1. reaction Ru(C6H6)(chd)(g) + 12 HCOOH(g) → Ru(s) + 24 CO(g) + 19 H2(g), chd: 1,3-cyclohexadiene: ωB97M-V with measured sublimation enthalpies (remark: this method missed its lab check) ΔH_298K for the reaction 17.65 eV
2. reaction Mo(C6H6)(CO)3(g) + 3 N2O(g) → Mo(s) + C6H6(g) + 3 CO2(g) + 3 N2(g): ωB97M(2) with measured sublimation enthalpies (remark: the same calculation in ωB97M-V missed its lab check) ΔH_298K for the reaction -10.24 eV